According to r2SCAN+rVV10, CaRa4Cl10 (I4/m) has an electrons per atom (filled shells, Cl 3p) of 5.8 and a band centre from the valence band top (filled shells, Cl 3p) of -0.93 eV. At the DFT-r2SCAN level, Hf6AlBi2 (P-62m) shows an electrons per atom (filled shells, Bi 6p) of 3.6 and a band centre from the Fermi level (filled shells, Bi 6p) of -3.85 eV. At the DFT-r2SCAN level, PdRhSr3 (P21/c) shows a field gradient Vzz (Rh) of 2.70 ×10²¹ V/m², a field gradient's asymmetry (Rh) of 0.81, a field gradient Vzz (Pd) of -6.44 ×10²¹ V/m², a field gradient's asymmetry (Pd) of 0.16, a quadrupole coupling size (Pd) of 103 MHz and a highest NQR line (Pd) of 30.7 MHz. At the r2SCAN + SOC level, C10H8Br2CdI2N2 (P21/c) shows a r2SCAN gap with the coupling of 2.80 eV.